At the HISS level, the (100) surface plane of ordered Cd₀.₅Hg₀.₅S in P-4m2 (18.6 Å film) shows a calculated band-gap energy of 1.89 eV.
According to HSE06+D3, a two-dimensional crystal of orthorhombic silicon diarsenide (3 layers) has a calculated band-gap energy of 1.76 eV.
At the HSE level, the (100) surface of CaAlSiN3 in P21 (14.7 Å film) shows a calculated band-gap energy of 3.31 eV. As measured, bulk CaAlSiN3 (orthorhombic, Cmc21) has a band gap of 4.91 eV.
According to GGA-PBEsol, a (110) film of Mn2CoZn (about 8 Å thick, with Ge for the outermost Zn) (remark: doubtful) has a calculated band-gap energy of 0.00 eV.
According to r²SCAN, the (100) surface plane of V₈Ni in I4/mmm (4.3 Å film) has a calculated band-gap energy of 0.00 eV.
According to GGA-PBEsol, AgCu₃ in R-3m has a calculated band-gap energy of 0.00 eV.
At the HSE level, the (010) surface plane of ordered In₀.₈Ga₀.₂Te in Immm (6.1 Å film) shows a calculated band-gap energy of 0.00 eV.
According to HSE, a thin (010)-oriented layer of CrIrNi (about 8 Å thick (on the ordered crystal's own axes), with W for the outermost Cr) has a calculated band-gap energy of 0.00 eV.
At the WC level, GaAlS3 in R3c shows a calculated band-gap energy of 1.50 eV.
At the HSE level, the (100) surface plane of Ag₄Al₅ in I4/mmm (4.3 Å film) shows a calculated band-gap energy of 0.00 eV.
According to HSE, the (110) surface plane of MgYAuAg in F-43m (7.3 Å film) has a calculated band-gap energy of 0.00 eV.
According to HSE, the (10-10) surface plane of AlTiSiN in P6₃mc (4.9 Å film) (remark: doubtful: the gap is so narrow that the bands may be crossed or inverted) has a calculated band-gap energy of 0.12 eV.